{"compound": "TaNbTi2C3", "space_group": "R3m", "method": "PBEsol", "remark": "doubtful: the cell is unstable against strain in DFT", "second-order elastic constant C11 [GPa]": 408.2, "second-order elastic constant C12 [GPa]": 119.0, "second-order elastic constant C13 [GPa]": 143.5, "second-order elastic constant C33 [GPa]": 396.2, "second-order elastic constant C44 [GPa]": -92.29}